{"formula": "monoclinic Mn₅GeSb₂", "sg": "P2₁/m", "xc": "r2SCAN meta-GGA", "formation enthalpy [eV per atom]": -0.1}
{"formula": "orthorhombic MnCoGe", "sg": "Ima2", "xc": "r2SCAN meta-GGA", "formation enthalpy [eV per atom]": -0.2}
{"formula": "K2CoS2", "sg": "Ibam", "xc": "r²SCAN+rVV10", "formation enthalpy [eV per atom]": -1.1}
{"formula": "orthorhombic Cs₂AlH₃", "sg": "Cmcm", "xc": "r2SCAN meta-GGA", "formation enthalpy [eV per atom]": -0.2}
{"formula": "rhombohedral Zn₄TlAs₃", "sg": "R3̄m", "xc": "r²SCAN+rVV10", "formation enthalpy [eV per atom]": -0.2}
{"formula": "monoclinic BeIn₂At₄", "sg": "P2₁", "xc": "r²SCAN+rVV10", "formation enthalpy [eV per atom]": -0.4}
{"formula": "A15 V₃Ir", "xc": "DFT (PBE)", "formation enthalpy [eV per atom]": -0.5}
{"formula": "monoclinic LuTh₂Te₇", "sg": "P2₁/m", "case": "no spin", "xc": "r²SCAN+rVV10", "formation enthalpy [eV per atom]": -1.3}
{"formula": "Na2Li2Sn3S8", "sg": "P-4", "xc": "r2SCAN meta-GGA", "formation enthalpy [eV per atom]": -0.9}
{"formula": "tetragonal CsNi₃Sn₅", "sg": "P4mm", "xc": "r2SCAN meta-GGA", "formation enthalpy [eV per atom]": 0.0}
{"formula": "tetragonal SrHf₄O₉", "sg": "I4̄", "xc": "r2SCAN meta-GGA", "formation enthalpy [eV per atom]": -3.6}
{"formula": "cubic Mg₃PCl₃", "sg": "Pm3̄m", "xc": "r²SCAN+rVV10", "formation enthalpy [eV per atom]": -1.7}
{"formula": "tetragonal CuCr₂TeS₂Cl", "sg": "P4₁", "xc": "r2SCAN meta-GGA", "formation enthalpy [eV per atom]": -0.8}
{"formula": "hexagonal BaAlSi", "sg": "P6̄m2", "xc": "r²SCAN+rVV10", "formation enthalpy [eV per atom]": -0.5}
{"formula": "VReCl6", "sg": "R3", "xc": "r²SCAN+U", "formation enthalpy [eV per atom]": -1.2}
{"formula": "cubic perovskite cesium strontium chloride", "xc": "r²SCAN0", "formation enthalpy [eV per atom]": -2.7}
{"formula": "TlMg(CO3)2", "sg": "R-3", "xc": "r2SCAN meta-GGA", "formation enthalpy [eV per atom]": -1.7}
{"formula": "trigonal Yb₂MgI₆", "sg": "P3̄1m", "xc": "r²SCAN+rVV10", "formation enthalpy [eV per atom]": -1.6}
{"formula": "Hg9O6Br2", "sg": "P1", "xc": "r²SCAN+D4", "formation enthalpy [eV per atom]": -0.4}
{"formula": "NaFe2O2N", "sg": "Cc", "xc": "r2SCAN meta-GGA", "formation enthalpy [eV per atom]": -1.2}
{"formula": "beta-strontium cyanamide", "sg": "R3̄m", "xc": "r²SCAN+rVV10", "formation enthalpy [eV per atom]": -1.0, "measured": "SrCN2 (phase not stated): formation enthalpy -72.5 kcal/mol (298 K)"}
{"formula": "CsCa4Bi3", "sg": "P4/mmm", "xc": "DFT (PBE)", "formation enthalpy [eV per atom]": -0.7}
{"formula": "monoclinic lithium trifluoroberyllate", "sg": "C2/c", "xc": "r²SCAN0", "formation enthalpy [eV per atom]": -3.5, "measured": "LiBeF3 (phase not stated): formation enthalpy -1632.6 kJ/mol"}
{"formula": "monoclinic Li₆Mn₃Sn₅O₁₆", "sg": "Pc", "xc": "r²SCAN+U", "formation enthalpy [eV per atom]": -2.0}